CaV2Al2O7 (C2/c); PBE+U; cell volume per atom 14.0 Å³ per atom
Sn3GeSi2N8 (Pm), -0.75% biaxial strain in the (001) plane; GGA-PBE; longest Sn–X distance (X = first-shell neighbor) 2.116 Å; strain along the (001) plane normal 0.568 %
NbWMo2 (Pm), (001)-plane biaxial strain: -2%; GGA-PBEsol; calculated electronic band gap 0.00 eV
ordered Ge0.1875Si0.8125 (Cm), (001)-plane biaxial strain: +1.6%; PET-OMAD-S (machine-learned potential); cell volume per atom 20.9 Å³ per atom
WO2 (R3m); rev-vdW-DF2; calculated smallest valence-to-conduction band gap at the same k-point 1.496 eV
PtAl2 (I4/mmm), -1% biaxial strain in the (001) plane; EAM (force field); strain energy E_s 1.207 meV atom⁻¹; average in-plane stress (σ_xx + σ_yy)/2 (tensile > 0) -1.214 GPa
TiTaN2 (P-6m2), at 4 GPa; PET-MAD-S 1.6 (machine-learned potential); cell volume per atom 9.9 Å³ per atom
RbBr (P63/mmc); GW (G0W0 from PBE); calculated electronic band gap 6.70 eV; vs measured: RbBr (rocksalt, Fm-3m): band gap 7.4 eV
TlReS4 (I41/amd); revTPSS; electron band mass 0.69 m₀
Li4Cl3Br (Cmmm), -3% uniaxial strain along [100], other dimensions held; vdW-DF2; strain energy E_s 3.567 meV atom⁻¹; uniaxial stress σ (positive in tension) -2.094 GPa
B2NP (P-4m2); r2SCAN+rVV10; hole effective mass (harmonic mean over directions) 0.276 m₀
MoSnSi (P3212); MACE-MPA-0 (machine-learned potential) (remark: without LO-TO splitting); highest Γ-point phonon frequency 248 cm⁻¹
AgBi2 (Cmcm); GGA-PBEsol; calculated electronic band gap 0.00 eV; vs measured: AgBi2 (phase not stated): band gap 0 eV (a metal, no gap)
Si6CSn5 (Cm); GGA-PBE; cell volume per atom 22.3 Å³ per atom
ordered Ge0.25Si0.75O2 (Pmm2); revPBE (remark: doubtful: it includes the strain energy of another functional's geometry); formation energy from the elements -2.13 eV per atom
YAlO3 (Pm-3m), on the lattice of LaAlO3; GGA-PBE (remark: without LO-TO splitting); highest Γ-point phonon frequency 648 cm⁻¹
AuCuSn2 (P3m1), under uniaxial strain of +2% in the [0001] direction; GGA-PBEsol; DOS within ~0.4 eV of E_F 0.334 states/eV per atom
NaAs (P4/mmm); GGA-PBEsol; DOS within ~0.2 eV of E_F 0.286 states/eV per atom; ⟨v_F⟩ 11.60 10⁵ m/s; relative energy E_rel (reference: P212121 structure) 115.9 meV atom⁻¹
In2GaPAs2 (Imm2); r²SCAN; cell volume per atom 25.6 Å³ per atom
Bi2Sb2S3Se3 (R3m), at 4 GPa; PBE+D3(BJ); cell volume per atom 23.9 Å³ per atom
Nb2O5 (Pbam); GGA-PBE; relative energy E_rel (reference: I4/mmm structure) -61.56 meV atom⁻¹
ordered Cd0.5Zn0.5Te (R3m); GGA-PBE; cell volume per atom 32.8 Å³ per atom
Ga2InN3 (Immm); PET-MAD-S 1.6 (machine-learned potential); G_VRH 117.7 GPa; Hill-averaged Young's modulus 300.4 GPa; Poisson's ratio (Voigt–Reuss–Hill average) 0.276; speed of sound (longitudinal, polycrystalline) 6.976 km s⁻¹; aggregate shear-wave velocity V_S 3.881 km s⁻¹; θ_D from elastic constants 587.8 K
Pt2PdNiGe4 (Pm), under uniaxial strain of -1.5% in the [001] direction; GGA-PBE; cell volume per atom 16.2 Å³ per atom